Computed values

crystal, space group, case, functional, remark, result
5-layer stack of BN in Ab Bc Ca Bc Ab stacking, -, "stacking listed bottom to top, anions in uppercase", LDA, not checked against measurements, mean electrostatic potential at layer 2's atoms minus layer 1's (from the bottom) 163.4 mV; mean electrostatic potential at layer 3's atoms minus layer 2's (from the bottom) 141.9 mV; mean electrostatic potential at layer 4's atoms minus layer 3's (from the bottom) -141.9 mV; mean electrostatic potential at layer 5's atoms minus layer 4's (from the bottom) -163.4 mV
one Ir adatom on free-standing monolayer 1H-MoS2 with a 21.8° pentagon-heptagon tilt boundary containing S-S bonds, -, -, rev-vdW-DF2 on r2SCAN+rVV10 geometries, not checked against measurements; the path didn't fully converge; assumes that the spin changes freely; leaving the opening costs more, barrier to pass through the sheet from its deepest site 1.91 eV
ZnInGaO4, R3m, "Pt_Zn, orientationally averaged, ordered configuration, 1×10²⁰ cm⁻³ defects in the +2 charge state with 2 unpaired electrons each, without scattering by free carriers", PBEsol (partly with r2SCAN force constants) + T-matrix and Boltzmann transport, "the same calculation in r2SCAN missed its lab check on dopants that give free carriers; the defect's scattering is probably a little low; leaves out scattering by the defect's spin or reorientation; the real, disordered material conducts heat much less well", lattice thermal conductivity at 200 K 20.7 W/(m K); lattice thermal conductivity at 400 K 10.9 W/(m K); lattice thermal conductivity at 600 K 7.54 W/(m K)
clean Ir(111), -, "Zr atom (bonded to 4 Cl, and to 2 Ir of the surface) of intact adsorbed ZrCl4, adsorbed at an areal density of 0.98/nm²", r2SCAN ΔSCF on r2SCAN+rVV10 geometries, not checked against measurements; less sure for a transition metal in a compound, "core-level Zr 3d5/2 binding-energy shift (relative to Zr bonded to 4 Cl in gaseous ZrCl4, after adding the adsorbate-free surface's work function) -3.33 eV; initial-state part of the Zr 3d5/2 shift (relative to Zr bonded to 4 Cl in gaseous ZrCl4, after adding the adsorbate-free surface's work function) -0.44 eV; final-state (screening) part of the Zr 3d5/2 shift (relative to Zr bonded to 4 Cl in gaseous ZrCl4, after adding the adsorbate-free surface's work function) -2.89 eV"
gaseous SiMe2I, -, name: iododimethylsilicon, binary-encounter-Bethe (BEB) theory on Hartree-Fock orbitals with an ωB97M-V threshold, not checked against measurements, peak total electron-impact ionization cross section 14.5 Å²; electron energy at the peak of the ionization cross section 61 eV
zinc-blende GeSi, -, "Se_Ge, ordered model, q = +2, n_def = 1×10²⁰ cm⁻³, without phonon-carrier scattering", r2SCAN + T-matrix and Boltzmann transport, "this method missed its lab check on dopants that give free carriers; the real, disordered material conducts heat much less well", mean phonon-defect scattering rate from the force-constant change alone (0.5 THz) 0.0041 ns⁻¹; mean phonon-defect scattering rate from the force-constant change alone (1 THz) 0.068 ns⁻¹; mean phonon-defect scattering rate from the force-constant change alone (1.5 THz) 0.36 ns⁻¹; mean phonon-defect scattering rate from the force-constant change alone (2 THz) 1.3 ns⁻¹; mean phonon-defect scattering rate from the force-constant change alone (3 THz) 14 ns⁻¹; mean phonon-defect scattering rate from the force-constant change alone (4 THz) 12 ns⁻¹
gaseous ReO3Br⁻, -, "doublet, anion of: bromotrioxorhenium", ωB97X-D3(BJ), -, shortest Re-O distance (center to ligand) 1.716 Å; longest Re-O distance (center to ligand) 1.760 Å; Re-Br distance 2.485 Å; smallest Br-Re-O angle 91 degrees; largest Br-Re-O angle 113 degrees; smallest O-Re-O angle 110 degrees
bare (111) surface of Cu2O, -, "ordered monolayer of the sulfonic acid C8H18O3S (R-SO3H → RSO3* + H*, R = octyl, H* on a surface anion), 1-molecule cell, 3.23 molecules/nm²", optB88-vdW on rev-vdW-DF2 geometries, not checked against measurements; a non-stoichiometric surface may be more stable; includes a rearrangement of the surface, "reaction energy per molecule (from the uncoated surface and the gas, negative if favourable) -3.07 eV"
clean W(110), -, "reaction HfCp2Me2 → Hf(C5H5)2Me* + Me* (HfCp2Me2 = bis(cyclopentadienyl)dimethylhafnium) at a full inhibitor layer of aniline (bound by aniline → C6H6N* + ½ H2; 2.0 per nm²), less one molecule per cell,, 1.48 nm² surface unit cell", r2SCAN+rVV10, not checked against measurements, reaction energy (from the separated reactants to the adsorbed products) -1.30 eV
silicon dangling bond back-bonded to three oxygen atoms near the interface of SiO2 with Si0.5Ge0.5(001) coherently strained to Si, -, "3.6 Å into the amorphous SiO2 from interface 2, total charge 0, reaction: Si• + HCl → Si-Cl + H", HISS, one path at one site in one model; an end point may not be fully relaxed; not checked against measurements, energy of the initial state relative to the neutral dangling bond alone and HCl in the gas 0.08 eV; energy of the transition state relative to the neutral dangling bond alone and HCl in the gas 0.60 eV; energy of the final state relative to the neutral dangling bond alone and HCl in the gas -0.39 eV; reaction energy from separated reactants to separated products -0.46 eV
bare (100)-oriented silicon surface with asymmetric dimers in a primitive (2×2) pattern, -, "surface Si atom (bonded to 3 Si, and to W of the adsorbate; 0.1 Å below the adsorbate-free surface's top heavy atom) beside reacted W(CO)6 (split into C5O5W (on Si) and CO (on Si)), adsorbed at an areal density of 0.85/nm²", HSE06 ΔSCF on r2SCAN+rVV10 geometries, "its lab check passed, but had no case like this; other products may be lower", "core-level Si 2p3/2 binding energy (from the vacuum level of the adsorbate-free surface, calibrated to one measured line) 104.63 eV; core-level Si 2p3/2 binding-energy shift (relative to the substrate's own line) 0.34 eV"
amorphous SiO2 with 4.1 OH groups/nm², -, "surface O atom (bonded to Si, and to Si of the adsorbate; 0.4 Å below the adsorbate-free surface's top heavy atom) beside the adsorbed product of the step O-H* + SiMe3(OEt) → O-SiMe2(OEt)* + CH4, adsorbed at an areal density of 0.69/nm²", r2SCAN on r2SCAN+rVV10 geometries, "one small patch, and a learned potential made the glass; the surface is metastable, as it has a lower form; the product may have lower forms", "Bader charge of O (ground state) -1.63 e; Bader charge of O (with the core hole, counting its charge) -0.91 e"
transition state in the aqueous cleavage of the Ge-Si bond of Ge(SiH3)2(OH)-SiH3 (a cluster model of SiGe) by HF, -, "3 further explicit waters, etchant at 1 mol/L, direct path with no adduct; at this point: Ge-F forms, Ge-Si breaks and 2 H transfers", B3LYP-D4/C-PCM, -, Ge-Si distance (bond to the leaving group) 3.475 Å; magnitude of the imaginary frequency 473 cm-1; Ge-F distance (forming bond) 1.855 Å; angle between the forming bond and the bond to the leaving group 172 degrees
gas-phase dissociative electron attachment e⁻ + Al(allyl)Me2 → AlMe2 + allyl⁻, -, -, r2SCAN-D4//ωB97X-D3(BJ), not checked against measurements, thermochemical threshold energy at 0 K 2.34 eV
amorphous 5:1:6 indium-gallium-zinc oxide, -, "13 O atoms (those within 4 Å of the defect) at an O vacancy holding one H (charge +1; as H on metal; the missing O was bonded to 1 In, 1 Ga and 2 Zn; nearest metals Ga at 1.8 Å, Zn at 2.0 Å, In at 2.1 Å, Zn at 2.7 Å and Zn at 3.0 Å)", r²SCAN, "not checked against measurements; a learned potential made the glass; without the cell's charged background, about 0.2 eV higher per unit of positive charge", mean initial-state O 1s binding-energy shift (relative to the same atoms without the defect) 0.19 eV
5-atom Rh cluster on TiN(111) terminated by a complete NH layer at the positions of the next N layer, -, -, r2SCAN+rVV10, "an idealized termination; this method missed its lab check; reactions weren't searched for, so a lower one may exist", "energy of a form that breaks surface bonds, relative to the lowest intact form -1.33 eV"